Q: What does r2SCAN + T-matrix and Boltzmann transport give for Cr on C's site in 3C-SiC (F-43m) (charge +2, 2 unpaired electrons, Cr relaxed off the site, like an interstitial beside a vacancy, no free-carrier scattering, 1e20 defects/cm³) (remark: this method missed its lab check on dopants that give free carriers; the defect's scattering is probably a little low; leaves out scattering by the defect's spin or reorientation; may not be converged in the phonon mesh; rough, as a distortion around the defect is nearly unstable; the force constants are rough)?
A: The lattice thermal conductivity κL at 300 K including only the force-constant perturbation of the defect is 158 W/m·K.